Simulation summary

compound	symmetry	system	theory	result
4H-carborundum	-	carbon–carbon complex (C(Si)–C(i)), 4H polytype, charge -1, spin 1/2, on the quasi-cubic site of Si, about Cs symmetry, nucleus: C with 1 C at 1.58 Å and 3 Si at 1.84 to 1.94 Å, 2.4 Å from the atom with the most spin, mean of 2 alike	hybrid DFT (HSE06)	carbon-13 contact hyperfine coupling 45.4 MHz; dipolar part of the ¹³C hyperfine interaction, (A∥ − A_iso)/2 3.97 MHz; spin density integrated over the atom's Voronoi cell 0.041 electrons; atomic s spin population ρs (PAW sphere) 0.007 electrons; p-projected spin magnetization within the atom's PAW sphere 0.020 electrons
carbon (C)	Fd-3m, no. 227	substitutional molybdenum atom, charge 0, spin 1, about Td symmetry, nucleus: C with 4 C at 1.52 to 1.54 Å, 5.07 Å from the atom with the most spin, mean of 12 alike	DD-PBE0 on HSE06 geometries	carbon-13 contact hyperfine coupling 0.86 MHz; dipolar part of the ¹³C hyperfine interaction, (A∥ − A_iso)/2 0.14 MHz; spin density integrated over the atom's Voronoi cell 0.001 electrons